Calculated properties

orthorhombic LaCrO3 (Pnma, orthorhombic) ((110)-layered antiferromagnetic order) was studied in r²SCAN+rVV10 (remark: doubtful: it includes the strain energy of another functional's geometry), where its E − E(FM start) equals -95.51 meV per Cr atom.